Compound  Symmetry  System  Theory  Remark  Result
gas-phase dissociative ionization e⁻ + CoMe → Co⁺ + CH3 + 2 e⁻  -  -  r2SCAN-D4//ωB97X-D3(BJ)  not checked against measurements; the double hybrid and the other functionals disagree  thermochemical reaction threshold ΔE(0 K) 10.34 eV
L12 Cu<sub>3</sub>Au  Pm-3m  cell and coordinates from the r²SCAN meta-GGA  LAK + Boltzmann transport with a constant mean free path  not checked against measurements  transverse orbital magnetoresistance ratio averaged over three axes for field times mean free path of 100 T nm 2.4 %; transverse orbital magnetoresistance ratio averaged over three axes for field times mean free path of 1000 T nm 44 %; longitudinal orbital magnetoresistance Δρ/ρ at Bℓ = 100 T nm, averaged over three axes 0.53 %; longitudinal orbital magnetoresistance Δρ/ρ at Bℓ = 1000 T nm, averaged over three axes 9.7 %
amorphous Si3N4 with 4.3 NH2 and 4.3 NH per nm²  -  reaction N-H* + Mo(NtBu)2(NMe2)2 → N-Mo(NtBu)2(NMe2)* + HNMe2 (Mo(NtBu)2(NMe2)2 = bis(tert-butylimido)bis(dimethylamido)molybdenum) at a full inhibitor layer of butanal (bound by butanal → C4H8O*; 0.9 per nm²), 1.16 nm² cell, gas at 10 Pa  transition-state theory on ωB97M-V//r2SCAN+rVV10  not checked against measurements; crowded by its periodic images; its edge-sharing tetrahedra may be unusually reactive; one patch of a glass that a learned potential made; the slab has a lower form; with estimated vibrations  Arrhenius activation energy E<sub>a</sub> with the adsorbed state as initial state, T = 250 °C 0.92 eV; log10[k(250 °C)/s⁻¹] for the adsorbed precursor state reacting 2.5
one F atom replacing one O atom in amorphous In-Ga-Zn oxide (In:Ga:Zn atomic ratio 1:1:2)  -  O site originally coordinated by two Ga at 1.84 and 1.88 Å and one Zn at 1.97 Å  DD-PBE0  a learned potential made the glass; not checked against measurements; one site in one model; includes a lasting rearrangement of the glass  (+1/−1) defect level below the bottom of the conduction band -0.46 eV
reaction Al(N(CH3)2)2(acac)* → Al(N(CH3)2)2* + acac* on Al-terminated RuAl(100)  -  acac: acetylacetonate  optB88-vdW//rev-vdW-DF2  the same calculation in rev-vdW-DF2 missed its lab check  intrinsic activation energy of the surface step, from the adsorbed reactant 1.80 eV; E<sub>a</sub>,app (from the gas-phase reactant) -1.81 eV
*MoF<sub>6</sub> + *H → *MoF<sub>5</sub> + *HF on Mo(110)  -  -  rev-vdW-DF2  this method puts whole depositions too far uphill; an adsorbed state has a lower form, perhaps behind a barrier  ΔE<sub>rxn</sub> (species adsorbed separately) -0.20 eV
indium zinc oxide (amorphous, 2 In per 1 Zn)  -  O atom (bonded to 4 In; 2.46 Å from the defect) at an O vacancy holding two H (charge +2; as one H on metal and a hydroxyl; the missing O was bonded to 4 In; nearest metals In at 2.1 Å, In at 2.2 Å, In at 2.7 Å, In at 3.1 Å and In at 3.5 Å)  r²SCAN  such values missed their lab check; a learned potential made the glass  ¹⁷O C_Q -1.95 MHz; EFG tensor asymmetry 0.80
one In atom on free-standing monolayer GaSe with one Se vacancy in the upper face  -  -  HSE06+rVV10 on r2SCAN+rVV10 geometries  not checked against measurements  out-of-plane diffusion barrier across the sheet from the top side, from the landing site 1.77 eV; through-layer migration barrier for an atom landing on the lower face, relative to its landing site 1.52 eV
gas-phase protolysis Ru(C2H5)Cp(CO)2 + HCl → Ru(C2H5)Cl(CO)2 + CpH  -  -  transition-state theory with Eckart tunneling on PW6B95-D3(BJ)//ωB97X-D3(BJ) (ωB97X-V for some structures)  the same calculation in ωB97M-V missed its lab check on rates; part of the path wasn't followed, so the barrier may be higher; a lower saddle may exist  log10 rate constant (cm3 molecule-1 s-1, 100 °C, high-P limit) -30.4; log10 rate constant (cm3 molecule-1 s-1, 200 °C, high-P limit) -26.7; log10 rate constant (cm3 molecule-1 s-1, 300 °C, high-P limit) -24.3; log10 rate constant (cm3 molecule-1 s-1, 400 °C, high-P limit) -22.6
InGaZnO4 (R3m) with Al on 6.25% of the Ga sites (7.7×10²⁰ cm⁻³)  -  crystal with Ga and Zn in separate layers, periodic array of neutral dopants, at the undoped r2SCAN lattice, no spin-orbit coupling  r²SCAN  not checked against measurements  no. of free carriers per dopant (host conduction or valence band) 0.00
reaction Ru(cymene)(chd)* + O* → Ru(cyclo[CH2CHCHCHCHCH])(cymene)* + OH* on Ru(10-15)  -  chd: 1,3-cyclohexadiene, cymene: p-cymene  rev-vdW-DF2  this method missed its lab check; the barrier may be far too high, as the path may not begin at the reactant's lowest pose  activation barrier with respect to the separately adsorbed reactants 1.33 eV
Si at the Cu(111)/α-quartz SiO<sub>2</sub>(0001) coincidence interface with O-terminated SiO<sub>2</sub>  -  1 solute per 0.66 nm², 4:1 surface unit cell match, twist angle 0°, SiO<sub>2</sub> strain 2.8% and 2.8%  r²SCAN  not checked against measurements; an idealized interface, with no sites tried inside the SiO2; the conductor would break within itself first; the bare oxygen-rich face may have a lower form  E<sub>seg</sub>,FS (solute, bulk Cu substitutional site to Cu fracture surface, negative if bound) -0.43 eV